Calculated properties

Task: estimate the PBEsol on HSE06 geometries result for interstitial B in diamond cubic Si (Fd-3m) (charge 0, spin 1/2, about Cs symmetry, nucleus: Si with 4 Si at 2.33 to 2.36 Å, 3.26 Å from the atom with the most spin) (remark: this charge is never the stable one).
Answer: net spin within the atom's Voronoi cell 0.113 electrons

Q: What does r2SCAN on HSE06 geometries give for interstitial O neighboring a Zr dopant on a Si site (O_i–Zr_Si) in low quartz (SiO2) (charge +2, spin 1, about C1 symmetry, nucleus: Si with 4 O at 1.56 to 1.91 Å, 2.76 Å from the atom with the most spin)?
A: The net spin within the atom's Voronoi cell is 0.021 electrons.

Task: estimate the DD-PBE0 on HSE06 geometries result for a C dopant on an O site neighboring a C dopant on an O site (C_O–C_O) in monoclinic HfO2 (P21/c) (charge -1, spin 1/2, on the O site with 4 Hf at a mean 2.20 Å and the O site with 3 Hf at a mean 2.08 Å, about C1 symmetry, nucleus: Hf with 5 O at 2.03 to 2.21 Å and 2 C at 2.14 to 2.17 Å, 2.14 Å from the atom with the most spin).
Answer: net spin within the atom's Voronoi cell 0.010 electrons

Q: What does HSE give for N at an interstitial site neighboring a N dopant on a C site (N_i–N_C) in 4H-SiC (P63mc) (4H polytype, charge +1, spin 1/2, on the quasi-cubic site of C, about Cs symmetry, nucleus: Si with 2 N at 1.67 to 1.85 Å and 2 C at 1.86 Å, 2.45 Å from the atom with the most spin)?
A: The net spin within the atom's Voronoi cell is 0.030 electrons, the net s-electron spin within the atom's projector augmented-wave sphere is 0.011 electrons, the N_p↑ − N_p↓ in the atom's PAW sphere is 0.007 electrons and the N_d↑ − N_d↓ in the atom's PAW sphere is 0.008 electrons.

Task: estimate the DD-PBE0 on HSE06 geometries result for O at an interstitial site neighboring H at an interstitial site (O_i–H_i) in beta-Si3N4 (P63/m) (charge 0, spin 1/2, about C1 symmetry, nucleus: Si with 4 N at 1.71 to 1.75 Å, 2.94 Å from the atom with the most spin) (remark: this charge is never the stable one).
Answer: net spin within the atom's Voronoi cell 0.002 electrons